Simulation summary

According to r2SCAN+rVV10, a (0001)-oriented surface of rhombohedral PtPdTe3 (No. 166) has a workfunction of 4.84 eV.